Computed values

- zinc blende aluminium arsenide in F-43m, Be incorporated on the Al sublattice neighboring O incorporated on the As sublattice, charge 0, C3v symmetry, local vibrational mode: the 3rd highest of 7: DFT (r2SCAN) (remark: may lie within the host's longitudinal optical band) Δω_harm (¹⁶O → ¹⁸O at the defect O) -3.6 cm-1
- HfO2 in Pca21, Y on Hf's site next to interstitial H, charge -2, C1 symmetry, local vibrational mode: the highest of 3: DFT (r2SCAN) harmonic frequency shift on replacing the defect's hydrogen with deuterium -427.2 cm-1, H/D wavenumber ratio in the harmonic approximation on deuteration of the defect 1.398